Simulation summary

A pair made of an interstitial oxygen atom and a substitutional nitrogen atom in elemental silicon (net spin 1 μB at charge 0 and 0 μB at charge -1) was studied in HISS + one-dimensional multiphonon theory with HSE06 coupling (remark: such values missed their lab check badly, and real capture can be far faster), where its direct MPE electron capture cross section at 300 K (initial charge 0) equals 2e-14 cm².